DFT results

triclinic Li4CrNbW2O12 (space group P1) was studied in r2SCAN+U, where its energy above hull equals 27 meV/atom and its density equals 6.01 g/cm³.